Computed values

We ran DFT-PBE on a P-for-C substitution (next to 4 Nb and 2 Sc) in BCNb2Sc2 (space group Cm) (substitution level 1/4) and found that its electronic DOS in a window of about ±0.4 eV centered on the Fermi energy is 0.617 states/eV per atom.

We ran DFT-PBE on the (11-20) surface of TiTaC (space group R3m) (6.2 Å film) and found that its electronic DOS in a window of about ±0.2 eV centered on the Fermi energy is 0.902 states/eV per atom.

When Al3GaLi4O8 (space group C2) is calculated with DFT-PBE, the volume per atom is 11 Å^3/atom.

When a neutral Y vacancy in CaCu5-type Cu5Y (Cu-rich limit, 36-atom supercell) is calculated with DFT-PBEsol, the E_f is 2.2 eV.

When cesium hexaiodostannate double perovskite is calculated with DFT-PBE, the computed VBM–CBM gap is 0.2 eV.

We ran GFN1-xTB (tight binding) on As3Ga4P (space group P-43m) and found that its ΔE_mix vs. F-43m GaP and F-43m GaAs is -14.60 meV atom⁻¹.

When the (100) surface of alpha-cristobalite SiO2 (space group P43212) (5.0 Å film) is calculated with HSE06@PBE, the computed VBM–CBM gap is 7.6 eV. In the lab, bulk SiO2 (quartz, P3121) shows a band gap of 9.0 eV (approximate).

When a Sc-for-Hf substitution in HfSe6TiZr (space group P3m1) (substitution level 1/4) is calculated with PBE+D3(BJ) (remark: doubtful: the average over energy may be far from the value at the Fermi level itself, and can even change the other way), the electronic DOS in a window of about ±0.4 eV centered on the Fermi energy is 0.245 states/eV per atom.

When Fe2Ni3 (space group R-3m) is calculated with MEAM (force field), the bulk elastic modulus is 180 GPa.

When a (001) thin film of nickel (about 9 Å thick, with palladium in place of the outermost nickel) is calculated with DFT-PBEsol, the workfunction is 5.2 eV.

We ran DFT-PBEsol on a Sn-for-In substitution in copper indium oxide (space group P63/mmc) (biaxial ε∥ = -3.6% on (0001), 25% Sn) and found that its computed gap between the highest occupied and lowest unoccupied levels is 0.000 eV.

When a vanadium-for-Zr substitution in S4WZr (space group P-6m2) (substitution level 1/4) is calculated with PET-OMat-S (machine-learned potential) (remark: doubtful: it includes the strain energy of another functional's geometry), the energy of substitution is 1.2 eV.

We ran DFT (LDA) on an atomically thin sheet of antimony(III) telluride (space group R-3m) (2L) and found that its ionization potential (IP) is 4.9 eV.

When Ge4MoW (110) (space group Cmme) (8.1 Å thick layer) is calculated with DFT-PBE, the electronic DOS in a window of about ±0.2 eV centered on the Fermi energy is 0.515 states/eV per atom.

When La3Rh3SbSn2 (space group Amm2) is calculated with DFT-r2SCAN (remark: doubtful: it includes the strain energy of another functional's geometry), the ΔHf is -1.0 eV/atom.

We ran optB88-vdW on an atomically thin sheet of platinum(IV) sulfide (space group P-3m1) (2L) and found that its ionization potential (IP) is 6.0 eV.